compound & theory & remark & binding energy of the free neutral atom to the sheet (positive if bound) [eV] \\
\hline
intralayer Fe interstitial in free-standing monolayer 1T-PtSe$_2$ & rev-vdW-DF2 & not checked against measurements & 3.01 \\